DFT results

* TiCo5Ni4 (P4/mmm): PET-OMat-S (machine-learned potential) frequency of the lowest Γ-point optical mode (negative values denote imaginary frequencies) 84.17 cm⁻¹
* BiSb3P4Te4 (P1): vdW-DF2 (remark: doubtful: it relaxed to a cell whose proportions differ from the given one's by over 8%) frequency of the lowest Γ-point optical mode (negative values denote imaginary frequencies) 22.79 cm⁻¹